Ba2SrTi3O9 (Amm2), +1.6% biaxial strain in the (001) plane / PBEsol / hole conductivity effective mass (directional harmonic mean): 1.215 mₑ / strain energy: 6.460 meV atom⁻¹ / half-trace of the in-plane stress tensor (compression negative): 5.368 GPa